Within rev-vdW-DF2//r2SCAN+rVV10, the reaction O-Sb(OEt)2* → O-Sb(OH)(OEt)* + CH2=CH2 (alkene elimination; following O-H* + Sb(OEt)3 → O-Sb(OEt)2* + EtOH; the grafted Sb is bonded to one O of the surface) on SiO2(101) surface (α-cristobalite) bearing 4.9 OH/nm² as single silanols (1.63 nm² cell) (remark: not checked against measurements) is found to have an activation barrier of 2.02 eV and a backward barrier from the adsorbed products of 1.19 eV.